Calculated properties

1. interstitial O near the interface of amorphous HfO2 on amorphous In2O3, 1.4 Å into the amorphous In2O3 from interface 1, bonded to 2 In + 1 O at charge +2, bonded to 4 In at charge -2: HSE06 (remark: one site in one model; one charge is only metastable; the glass itself may hold the carrier; not converged with the cell's size; this method missed its lab check) (0/-1) charge transition level above the a-In$_{2}$O$_{3}$ VBM 2.35 eV, E$_{CBM}$(a-In$_{2}$O$_{3}$) − ε(0/-1) -0.32 eV, (0/-1) charge transition level above the a-HfO$_{2}$ VBM 2.63 eV, E$_{CBM}$(a-HfO$_{2}$) − ε(0/-1) 2.93 eV